[SOGGA] monoclinic Sc3Cu6Ga5 (C2/m), neutral Sc vacancy (V_Sc) (12-fold site), 28 atoms/cell: density of states within about 0.4 eV of the Fermi level = 0.486 states/eV per atom
[r2SCAN+SOC] orthorhombic YPt5Pd2 (Pbam): density of states within about 0.4 eV of the Fermi level = 0.945 states/eV per atom
[r2SCAN+SOC] tetragonal YZn2Ga2(100) slab (P4/nmm), 8.1 Å thick film (remark: doubtful: it includes the strain energy of another functional's geometry): surface energy = 1.2 J/m²
[GGA-PBEsol] monoclinic ZnInGeAs3 (Cm), Zn-site Bi (Bi_Zn), sublattice concentration 1/6: density of states within about 0.4 eV of the Fermi level = 0.144 states/eV per atom
[HSE] trigonal Nb2WAlC2 (P3m1): density of states within about 0.4 eV of the Fermi level = 0.337 states/eV per atom
[r2SCAN+D3(BJ)] monoclinic ordered Ag2CdGeSe0.5S0.5Te3 (Pm): theoretical band gap = 0.0 eV
[LDA] monoclinic Ca2HgBr6 (C2/m), nanosheet, thickness of 4 layers (remark: doubtful): hole mass (harmonic mean over directions) = 0.791 m_e
[HSE] orthorhombic YCuO3 (Pnma): theoretical band gap = 1.7 eV
[GGA-PBEsol] hexagonal V3WB8 (P6/mmm): elastic constant C33 = 497.6 GPa, elastic constant C44 = 213.5 GPa, highest zone-centre vibration of the computed cell = 943.8 cm⁻¹, energy of mixing from VB2 and WB2 in the P6/mmm structure = -10.55 meV/atom, Poisson's ratio (Hill average) = 0.208, longitudinal speed of sound in a polycrystal = 9.117 km/s
[r²SCAN] tetragonal Mn2Ga5 (P4/mbm), Mn-site Ni (Ni_Mn), sublattice concentration 1/12: density of states within about 0.4 eV of the Fermi level = 0.401 states/eV per atom, spin polarisation near the Fermi level = 2.40 %, net spin moment of the cell = 28.56 μB, largest spin moment on one atom = 3.119 μB
[HSE12s] BeZnS2 (Pmn21), (100) surface, 10.8 Å film: theoretical smallest direct gap = 4.200 eV
[HSE] tetragonal LaRuAsO(100) slab (P4/nmm), 4.1 Å thick film (remark: doubtful: it includes the strain energy of another functional's geometry): surface energy = 1.3 J/m²
[HSE] Ba3CaTe4 (Cmmm): hole mass (harmonic mean over directions) = 0.376 m_e
[GGA-PBEsol] monoclinic Sr3Mg2Zn7(100) slab (C2/m), 14.0 Å thick film: work function = 3.1 eV
[HSE] MoAl5 (R-3c), Fe substituting for Al (next to 9 Al and 3 Mo), 10% Fe: density of states within about 0.4 eV of the Fermi level = 0.214 states/eV per atom, spin polarisation near the Fermi level = -37.18 %, net spin moment of the cell = 3.837 μB, largest spin moment on one atom = 3.192 μB
[HSE] rhombohedral Li2AgInCl6 (R3), neutral Li vacancy (V_Li) (site 1 of 2), 30 atoms/cell: theoretical widest gap near the Fermi level = 3.117 eV, theoretical gap between filled and empty levels = 0.163 eV, net spin moment of the cell = 1 μB, largest spin moment on one atom = 0.352 μB
[r2SCAN+SOC] tetragonal AuAgIn(110) slab (I4mm), 7.6 Å thick film: theoretical band gap = 0.0 eV
[r2SCAN+SOC] tetragonal SrAuZnGa2 (I-4m2): density of states within about 0.4 eV of the Fermi level = 0.402 states/eV per atom
[GGA-PBEsol] tetragonal Pd8Ag(110) slab (I4/mmm), 11.7 Å thick film: density of states within about 0.2 eV of the Fermi level = 1.786 states/eV per atom
[r2SCAN+SOC] tetragonal Sr3Mg2 (P4/mbm): density of states within about 0.4 eV of the Fermi level = 1.008 states/eV per atom
[GGA-PBEsol] tetragonal PuIn(110) slab (P4/mmm), 13.2 Å thick film: net moment = 2.8 μB per atom
[HSE] cubic TiMnRhGe (F-43m): theoretical band gap = 1.1 eV
[GGA-PBEsol] cubic Nb3Mo13 (Pm-3m), Mo-site Re (Re_Mo) (site 3 of 4), sublattice concentration 1/26: substitution energy = 0.0 eV
[PET-OMAD-S (machine-learned potential)] triclinic Cd3Hg3S2Se4 (P1): energy of formation = -0.4 eV per atom
[PET-OMat-S (machine-learned potential)] Ca2Mn3NiAs4 (P-4m2): volume = 18 Å³ per atom
[HSE] orthorhombic ordered BaS0.8Te0.2 (Immm): density = 4.474 g/cm³, mean distance to the nearest neighbour = 3.201 Å, lattice constant a = 4.598 Å, lattice constant b = 6.580 Å, lattice constant c = 23.12 Å, mean distance from S to its 6 nearest neighbours = 3.244 Å
[GGA-PBEsol] PtAu2Zn (P4mm): density of states within about 0.4 eV of the Fermi level = 0.300 states/eV per atom, shear modulus (Hill average) = 40.45 GPa, Young's modulus (Hill average) = 113.0 GPa, elastic constant C11 = 261.1 GPa, elastic constant C12 = 130.2 GPa, elastic constant C13 = 165.8 GPa
[r²SCAN] trigonal Rb2KAt3(11-20) slab (P-3m1), 5.2 Å thick film: surface energy = 0.2 J/m²
[GGA-PBEsol] SnGe2Si3N8 (Cc): bulk modulus = 184 GPa
[PET-OMat-S (machine-learned potential)] tetragonal Ir4Ni5(110) slab (I4/mmm), 11.0 Å thick film: surface energy = 2.5 J/m²
[MACE-MPA-0 (machine-learned potential)] orthorhombic BaCaGe (Pnma), Ca-site Mg (Mg_Ca), sublattice concentration 1/8: substitution energy = 0.4 eV
[GGA-PBEsol] Pd3In2S2 (R-3m), O substituting for S, 1 in 8: density of states within about 0.4 eV of the Fermi level = 0.430 states/eV per atom